Simulation summary

Within HSE06, the MgNiN(110) surface [P4/mmm] (t$_{film}$ = 6.6 Å) (remark: doubtful: it includes the strain energy of another functional's geometry) is found to have an E$_{surf}$ of 0.8 J/m^2.

Within r2SCAN, Hg2GePbP4 [I-4] is found to have a Hill shear modulus of 32.07 GPa, a VRH-averaged elastic modulus E of 82.57 GPa, a C$_{11}$ of 92.85 GPa, a C$_{12}$ of 50.05 GPa, a C$_{13}$ of 51.50 GPa and a C$_{33}$ of 90.15 GPa.

Within BEEF-vdW, a neutral Sc vacancy (site 4 of 6) in YSc6InN8 [R3m] (48-atom cell, from the pure elements) (remark: doubtful: it includes the strain energy of another functional's geometry) is found to have an energy of formation of 9.1 eV.

A neutral Pd antisite on the Ge site in PdGeTe [P2$_1$3] (24-site supercell, all Δμ = 0 relative to the elemental phases) was studied in r2SCAN+SOC (remark: doubtful: it includes the strain energy of another functional's geometry), where its energy of formation equals 0.9 eV.

the ordered In$_{0.6}$Al$_{0.4}$As$_{0.2}$Sb$_{0.8}$(100) surface [C2] (t$_{film}$ = 5.0 Å) was studied in LDA, where its electron affinity equals 4.0 eV.

A Si-for-C substitution (site 2 of 2) in ordered Hf$_{0.5}$Ti$_{3.5}$CN [Pmm2] (1-in-8 replacement) was studied in LDA (remark: doubtful: it includes the strain energy of another functional's geometry), where its substitution energy equals 2.8 eV.

Within rev-vdW-DF2, 1T-NbTe2 [P-3m1] is found to have a DOS within ~0.4 eV of E$_F$ of 0.630 states/eV per atom.

A neutral vacancy on the Al sublattice in Sr$_2$HfAlO$_6$ [Fm-3m] (supercell size: 40 atoms) was studied in HSE06 (remark: doubtful: a missing or small moment may come from starting with too little spin, or none), where its DOS within ~0.4 eV of E$_F$ equals 0.446 states/eV per atom.

S substituting for Te (site 1 of 3) in Pt2Te3 [R-3m] (16.7% S) was studied in HSE06, where its DOS within ~0.4 eV of E$_F$ equals 0.224 states/eV per atom.

ZrTiS2Se2 [P2/m] was studied in r2SCAN+D3(BJ), where its avg. interlayer spacing equals 5.954 Å.

Cu₄Zn₂TiGeS₈ [#6] was studied in WC (remark: doubtful: it includes the strain energy of another functional's geometry), where its formation enthalpy equals -0.6 eV atom⁻¹.

Pd substituting for Pt in PtZn7 [Fm-3m] (25% Pd) was studied in OFR2, where its DOS within ~0.4 eV of E$_F$ equals 0.244 states/eV per atom.

the Au$_4$GaSnSb$_2$(100) surface [I4/mmm] (t$_{film}$ = 11.2 Å) was studied in LDA (remark: doubtful: it includes the strain energy of another functional's geometry), where its E$_{surf}$ equals 0.7 J/m^2.

HfTi3CrN4 [Cm] was studied in HSE06, where its magnetization M equals 0.1 μB per atom.

Within HSE06, a neutral vacancy on the Fe sublattice in FeNiZn$_2$ [P4mm] (32-site supercell, all Δμ = 0 relative to the elemental phases) (remark: doubtful: it includes the strain energy of another functional's geometry) is found to have an energy of formation of 1.2 eV.

ordered Sn$_{2.5}$Si$_{0.5}$C [Pm] was studied in vdW-DF2, where its DOS within ~0.4 eV of E$_F$ equals 0.303 states/eV per atom.

MnFeGe [Pnma] was studied in vdW-DF-cx, where its magnetization M equals 1.6 μB per atom.

the InBN$_2$(110) surface [I-42d] (t$_{film}$ = 9.5 Å) was studied in PBEsol, where its VBM depth below vacuum equals 5.1 eV.

Within r2SCAN, cubic BaFeO$_3$ is found to have a DOS within ~0.4 eV of E$_F$ of 0.159 states/eV per atom and a maximum site-projected spin moment of 3.404 μ_B.

Within HSE06, KIrS$_2$ [P-3m1] is found to have a computed electronic band gap of 2.4 eV.

Within PET-OMAD-S (machine-learned potential), the La$_3$Cu$_2$Zn(110) surface [P4/mmm] (t$_{film}$ = 10.3 Å) is found to have an E$_{surf}$ of 0.7 J/m^2.

Within r2SCAN, ordered In$_{0.75}$Ga$_{0.25}$As [Amm2] is found to have a volume per atom of 28 Å^3/atom.

Within AM05, Ca substituting for K in KAuH3 [I4/mmm] (1 in 8) (remark: doubtful) is found to have a total magnetic moment per cell of 0.000 μ_B and a maximum site-projected spin moment of 0.000 μ_B.

Within HSE06, the (11-20) surface of MgCuAs [P3m1] (4.1 Å film) (remark: doubtful: it includes the strain energy of another functional's geometry) is found to have an E$_{surf}$ of 0.7 J/m^2.

Within WC, the LaCo$_2$As$_2$(101) surface [I4/mmm] (t$_{film}$ = 3.7 Å) (remark: doubtful: it includes the strain energy of another functional's geometry) is found to have an E$_{surf}$ of 1.3 J/m^2.

Within r2SCAN+D4, Se substituting for Te in Cu2ZnSiS2Te2 [C2] (1 in 8) is found to have a substitution energy of -0.6 eV.

the LuCuSi(11-20) surface [P6$_3$/mmc] (t$_{film}$ = 4.1 Å) was studied in N12, where its electron affinity equals 3.6 eV.

Within PET-MAD-S 1.6 (machine-learned potential), ScTiAs$_2$ [C2/m] is found to have a Hill shear modulus of 61.47 GPa, a VRH-averaged elastic modulus E of 151.2 GPa, a frequency of the highest optical mode at Γ in the computed cell of 285.7 1/cm, a mixing energy relative to ScAs and TiAs in the P63/mmc structure of 41.23 meV/atom, a Hill-averaged Poisson ratio of 0.230 and a polycrystalline longitudinal elastic wave velocity v$_l$ of 5.765 km s⁻¹.

Within PBEsol, a neutral Mo-on-Cr antisite in NbMoCr4 [F-43m] (24-atom cell, from the pure elements) is found to have an energy of formation of 0.5 eV.

Within HSE06, the Y$_7$Pd$_2$S$_2$(010) surface [Imm2] (t$_{film}$ = 7.4 Å) is found to have a work function Φ of 3.5 eV.

A Zr-for-Ti substitution in TiV$_5$ [C2/m] (1-in-4 replacement) was studied in HSE06, where its substitution energy equals 0.4 eV.

Within PBEsol, a neutral vacancy on the Ba sublattice in BaY$_3$Ru [P6$_3$/mmc] (supercell size: 30 atoms) is found to have a DOS within ~0.4 eV of E$_F$ of 0.964 states/eV per atom.